1. gaseous SbFBr⁺, singlet, cation of: bromofluoroantimony: ωB97X-D3(BJ) q<sub>Hirshfeld</sub>(Sb) 1.01 e, q<sub>Hirshfeld</sub>(F) -0.16 e, q<sub>Hirshfeld</sub>(Br) 0.15 e
2. gaseous SbH2Ph⁺, doublet, cation of: dihydrido(phenyl)antimony: ωB97X-D3(BJ) q<sub>Hirshfeld</sub>(Sb) 0.63 e, Hirshfeld charge q per single-atom H ligand on the central Sb 0.04 e, Hirshfeld charge on the phenyl ligand 0.29 e, integrated spin density on the Sb atom (Hirshfeld partitioning) 0.64, Hirshfeld spin density on each terminal H of the central Sb atom 0.05, Hirshfeld spin population on the phenyl ligand 0.26
3. gaseous SbEtCl2⁻, doublet, anion of: dichloro(ethyl)antimony: ωB97X-D3(BJ) q<sub>Hirshfeld</sub>(Sb) 0.15 e, ethyl group Hirshfeld charge q(Et) -0.22 e, per-atom Cl Hirshfeld charge -0.46 e, integrated spin density on the Sb atom (Hirshfeld partitioning) 0.83, Hirshfeld spin population on the ethyl ligand 0.07, Hirshfeld spin density on each chlorine atom 0.05
4. gaseous SbBr⁻, doublet, anion of: antimony monobromide: ωB97X-D3(BJ) q<sub>Hirshfeld</sub>(Sb) -0.60 e, q<sub>Hirshfeld</sub>(Br) -0.40 e, integrated spin density on the Sb atom (Hirshfeld partitioning) 0.94, integrated spin density on the Br atom (Hirshfeld partitioning) 0.06